Simulation summary

DFT-HSE06 gives tetragonal Ba6SbAsCl2Br4 (space group I4/mmm) an excess enthalpy over a mechanical mixture of P4/mmm Ba3AsClBr2 and P4/mmm Ba3SbClBr2 of -1.986 meV per atom.